{"formula": "O vacancy with added 2 H near the interface of orthorhombic Hf0.5Zr0.5O2(100) on amorphous SiO2", "case": "0.3 Å deep in the o-phase Hf0.5Zr0.5O2, relative to interface 1", "xc": "DFT-HSE06", "remark": "one site in one model; this method missed its lab check", "isotropic 91Zr hyperfine splitting constant of the atom bearing the most spin density, in the -1 charge state [MHz]": 63.5}
{"formula": "vacant O site near the boundary between non-crystalline ZrO2 and non-crystalline Al2O3", "case": "d = 5.7 Å from interface 1 into a-ZrO2, local coordination 3 × Zr", "xc": "DFT-HSE06", "remark": "one site in one model; this method missed its lab check", "isotropic 91Zr hyperfine splitting constant of the atom bearing the most spin density, in the +1 charge state [MHz]": -66.2}